Q: What does r2SCAN+D4 give for MgSiSb2 (#33)?
A: The directionally averaged hole effective mass (harmonic mean) is 0.243 m₀.

Task: estimate the LAK result for Pb2HfSnO6 (#38).
Answer: directionally averaged hole effective mass (harmonic mean) 0.690 m₀

Task: estimate the LDA result for ordered Sn0.1Si0.4Ge0.5 (#82) (uniaxial strain ∥ [001]: -0.8%).
Answer: directionally averaged hole effective mass (harmonic mean) 0.172 m₀, strain energy 0.461 meV atom⁻¹ and σ (uniaxial, tension positive) -0.855 GPa

Q: What does r2SCAN give for Sr2TiSnO6 (#123) (remark: doubtful)?
A: The directionally averaged hole effective mass (harmonic mean) is 1.134 m₀.

Task: estimate the LDA result for WSSe (#8) ((100) biaxial strain, ε_∥ = +1.6%, ε_⊥ = 0).
Answer: directionally averaged hole effective mass (harmonic mean) 0.675 m₀

Q: What does revPBE give for Pb3Zr2SnO9 (#123) (at a pressure of 4 GPa)?
A: The directionally averaged hole effective mass (harmonic mean) is 1.696 m₀.

Task: estimate the PBEsol result for ordered Ga0.2Al0.8Sb (#160).
Answer: directionally averaged hole effective mass (harmonic mean) 0.131 m₀, modulus of rigidity (Hill average) 29.45 GPa, polycrystalline Young's modulus (Hill) 74.63 GPa, elastic stiffness constant C11 97.81 GPa and elastic stiffness constant C12 33.94 GPa

Q: What does PBE give for Y2TaNbO8 (#5)?
A: The directionally averaged hole effective mass (harmonic mean) is 1.825 m₀.

Q: What does r2SCAN+rVV10 give for ScInSi2O7 (#5) (+2% (010) biaxial strain) (remark: doubtful)?
A: The directionally averaged hole effective mass (harmonic mean) is 2.325 m₀.

Task: estimate the PBE result for PbSi3C4 (Cm) (on the lattice of SnSi3C4).
Answer: directionally averaged hole effective mass (harmonic mean) 0.671 m₀

Task: estimate the PBE result for Na2SrSnO4 (P-6m2) (-0.8% uniaxial strain along [0001]) (remark: doubtful).
Answer: directionally averaged hole effective mass (harmonic mean) 2.954 m₀

Task: estimate the PBE result for Cd6Hg2MgZnTe10 (#6) (-1% (001) biaxial strain) (remark: doubtful: the gap is so narrow that the bands may be inverted).
Answer: directionally averaged hole effective mass (harmonic mean) 0.093 m₀

Task: estimate the optB88-vdW result for ordered W0.25Mo0.75Te2 (#44) (at a pressure of 4.5 GPa).
Answer: directionally averaged hole effective mass (harmonic mean) 1.203 m₀

Task: estimate the GFN1-xTB (tight binding) result for HfTi3O8 (Cm) (+2% biaxial strain in the (100) plane) (remark: doubtful).
Answer: directionally averaged hole effective mass (harmonic mean) 3.048 m₀

Q: What does LDA give for ordered AlSe0.5S0.5 (#187)?
A: The directionally averaged hole effective mass (harmonic mean) is 0.477 m₀, the modulus of rigidity (Hill average) is 19.65 GPa, the polycrystalline Young's modulus (Hill) is 49.36 GPa, the elastic stiffness constant C11 is 108.2 GPa and the elastic stiffness constant C12 is 28.10 GPa.

Task: estimate the r2SCAN result for tellurium-I ((0001) biaxial strain, ε_∥ = +1%, ε_⊥ = 0).
Answer: directionally averaged hole effective mass (harmonic mean) 0.306 m₀
When unstrained Te (P3121) is measured, the hole mass is 0.19 m_e (density-of-states).